Computed values

crystal & symmetry & case & functional & remark & surface formation energy [J m⁻²] \\
\hline
Hf₃Zn₂(101) surface & P4/mmm, no. 123 & film thickness 6.3 Å & r2SCAN & - & 2.04 \\
Mg2CdN2 & I4/mmm & (110) surface, 8.8 Å film & LDA & doubtful: it includes the strain energy of another functional's geometry & 0.79 \\